DD-PBE0 on HSE06 geometries run on ferroelectric orthorhombic hafnium oxide, La-Zr pair (LaHf–ZrHf), charge 0, spin 1/2, about C1 symmetry, nucleus: Zr with 7 O at 1.98 to 2.31 Å, part of the defect, 3.69 Å from the atom with the most spin (remark: a lower, rearranged state exists; the electron may be partly the host's own; the isotropic part lacks core polarization) finished: anisotropic component (A∥ − A_iso)/2 of the ⁹¹Zr hyperfine tensor = -0.08 MHz
PBEsol on HSE06 geometries run on monoclinic zirconia (P21/c), Ge-Si pair (GeZr–SiZr), charge +1, spin 1/2, about C1 symmetry, nucleus: Zr with 7 O at 2.04 to 2.29 Å, 2.19 Å from the atom with the most spin (remark: the isotropic part lacks core polarization) finished: anisotropic component (A∥ − A_iso)/2 of the ⁹¹Zr hyperfine tensor = -1.02 MHz